{"compound": "low-cristobalite SiO₂(101) carrying 4.9 single (Q³) SiOH groups per 100 Å²", "system": "reaction O-H* + Si2Cl6 → O-SiCl3* + SiHCl3 (first ligand exchange; SiCl3 = trichlorosilyl), 1.63 nm² cell", "method": "HSE06-D3(BJ)//r2SCAN+rVV10", "remark": "not checked against measurements", "E_ads before reaction (negative = bound) [eV]": -0.69, "energy of reaction ΔE_r (reactants and products both separated) [eV]": -1.32, "E(separated products) − E(separated reactants) at the best site found [eV]": -1.43, "reaction energy ΔE from non-interacting reactants to adsorbed products, desorption not included [eV]": -1.73, "desorption energy E_des of the gaseous product [eV]": 0.41}
{"compound": "reaction MoO2(acac)2* → MoO2(CH3C(O)CC(CH3)O)(acac)* + H* on Mo(110) precovered with 11.4 Si per nm²", "system": "1.75 nm² cell, acac: acetylacetonate", "method": "rev-vdW-DF2", "remark": "this method missed its lab check on clean surfaces' barriers; the barrier may be too high, as the path starts above the reactants' lowest state", "activation energy from the adsorbed reactant [eV]": 1.67, "transition-state energy relative to the gas-phase reactant [eV]": -1.47}
{"compound": "Si", "system": "substitutional Er atom (ErSi)", "method": "G₀W₀@r2SCAN + r2SCAN relaxation energies", "remark": "not converged with the cell's size; a charge may not be stable; not checked against measurements; 4f levels left out", "transition level ε(+/0) measured from the VBM [eV]": 0.52, "transition level ε(0/-) measured from the VBM [eV]": 0.71, "experiment": "Si (Fd-3m): defect level below the conduction band = 170 meV (for Er, donor, Er-related defect, thermal activation energy of photocurrent, junction photocurrent spectroscopy)"}
{"compound": "single Mo adatom on Ir(1 ML, pseudomorphic)/Ru(0001)", "method": "r2SCAN+rVV10", "remark": "the added element's arrangement is assumed", "shortest adatom–Ir bond length at the saddle point of the hop with the lowest activation energy [Å]": 2.29, "height h at the TS of the most favorable hop, above the top atom of the clean surface [Å]": 1.79, "Bader charge at the transition state of the lowest-barrier hop [e]": 0.79, "magnitude of the adatom's Hirshfeld spin moment at the transition state of the lowest-barrier hop [Bohr magnetons]": 0.00}
{"compound": "low-density amorphous InGaZnO₄ (5.53 g/cm³)", "system": "O atom (bonded to 3 In; 3.50 Å from the defect) at interstitial H (charge +1; as a hydroxyl; nearest metals In at 2.7 Å, In at 2.7 Å, Ga at 2.9 Å, In at 3.6 Å and Ga at 4.0 Å)", "method": "r²SCAN", "remark": "not checked against measurements; a learned potential made the glass; without the cell's charged background, about 0.2 eV higher per unit of positive charge; with the core hole its sign may differ", "initial-state O 1s core-level binding energy shift relative to the O average in the defect-free film [eV]": -0.20, "O 1s binding energy shift without final-state effects, relative to the same atom in the absence of the defect [eV]": 0.06}
{"compound": "amorphous HfO₂ film surface carrying 6.7 fluorine atoms per nm²", "system": "ligand transfer F* + Si(CH3)4 → CH3* + SiF(CH3)3, which hands CH3 to a top Hf atom (originally bonded to 5 F and 1 O), 1.19 nm² cell", "method": "transition-state theory on HSE06-D3(BJ)//r2SCAN+rVV10", "remark": "r2SCAN+rVV10 missed its lab check on barriers; one patch of a glass that a learned potential made; the surface is metastable, as it has a lower form", "log10 of the kinetic constant in s⁻¹ for the adsorbed molecule passing over the barrier at 150 °C": -13.7, "log10 of the kinetic constant in s⁻¹ for the adsorbed molecule passing over the barrier at 250 °C": -8.9, "log10 of the kinetic constant in s⁻¹ for the adsorbed molecule passing over the barrier at 350 °C": -5.6}